With DFT (LDA), we obtain for SrCu2PbSb2 [P-3m1] a volume of 23.8 Å³ per atom. Calculations on Fe$_3$Ni$_5$ [R-3m, No. 166] (ε$_{biax}$ = +0.8% in the (0001) plane) with MEAM (force field) yield a volume of 11.5 Å³ per atom. With DFT (PBEsol), we obtain for Sc2GeSe4 [Fd-3m] a volume of 25.0 Å³ per atom. Calculations on NNbO$_2$Sr [P4/mmm, No. 123] with PET-MAD-S 1.6 (machine-learned potential) yield a volume of 13.2 Å³ per atom.